1. Ba4Mg21Te5 (space group P321), wavelength: 633, thickness: 10: r2SCAN+rVV10 lowest of the three principal plasma energies 0.06 eV, intermediate-to-maximum principal plasma frequency ratio 1, reflectance R at λ = 633 nm 79 %, LSPR quality factor −ε′/ε″ (λ = 633 nm) 1.81, L* colour parameter 89, a* (CIE 1976 L*a*b*) -1
2. Cs2PdCl2F3 (space group P4/mmm, no. 123): HSE06 calculated bandgap 1.45 eV
3. Ba2BiPaO6 (space group R-3, no. 148): r2SCAN (remark: or more) smallest principal value of the conduction-band effective mass tensor 50 m_0, heaviest principal electron mass 50 m_0
4. CrSiP (space group C2/m): r2SCAN highest Γ-point phonon frequency without LO–TO splitting 520 cm⁻¹, lowest optical phonon frequency 192 cm⁻¹, rms vibrational wavenumber 302 cm⁻¹
5. Rb2ZrF6 (space group P-3m1, no. 164): r2SCAN+rVV10 lowest optical phonon frequency 55 cm⁻¹, top of the phonon spectrum at Γ with the LO–TO correction applied 589 cm⁻¹, total width Δω of the hyperbolic spectral ranges 134 cm⁻¹
6. H-LaBO3 (space group P21/m, no. 11): r2SCAN electronic dielectric constant 3.48, lowest zone-centre optical mode frequency 86 cm⁻¹, top of the phonon spectrum at Γ with the LO–TO correction applied 1384 cm⁻¹
7. LuCo3B2 (space group P6/mmm, no. 191): r2SCAN+rVV10 largest atomic magnetic moment 0.56 μB, saturation magnetization 0.05 T, absolute DOS spin polarization at EF 5 %, energy of the lowest non-ferromagnetic order relative to the ferromagnetic state -9 meV per magnetic atom
8. SnF2 (space group Cmcm, no. 63): rev-vdW-DF2 calculated bandgap 3.02 eV
9. BaBe2B2N4 (space group Amm2, no. 38): r2SCAN ΔHf -1.19 eV/atom
10. CsZnF3 (space group P63/mmc, no. 194), temperature: 300: Boltzmann equation in r2SCAN BTE-calculated mean phonon thermal conductivity κph at room temperature using the r²SCAN functional 2.21 W/mK
11. CsInBr3 (space group Fm-3m, no. 225), gap: HSE06, wavelength: 589, thickness: 500: r2SCAN+rVV10 calculated Kane energy at the minimum direct band gap 2.79 eV
12. TbCo2B2 (space group I4/mmm, no. 139): r2SCAN (remark: 4f moments left out) magnetization M 0.00 μ_B/atom
13. LiBeP (space group P63/mmc, no. 194): HSE06 calculated smallest direct gap 2.69 eV, density ρ 1.87 g/cm3, ΔE vs. competing phases 41 meV per atom [measured: LiBeP (anti-PbFCl type, P4/nmm): density 1.98 g/cm³]
14. CsYZnSe3 (space group Cmcm, no. 63): HSE06 calculated smallest direct gap 3.13 eV [measured: band gap 2.41 eV (orthorhombic, single crystal, (010) face)]
15. Hg3In2Se5I2 (space group P1, no. 1): an optimally tuned hybrid with spin-orbit coupling calculated bandgap 1.83 eV
16. Cd2At2IO9(IO3) (space group P21, no. 4): r2SCAN+D4 density ρ 6.59 g/cm3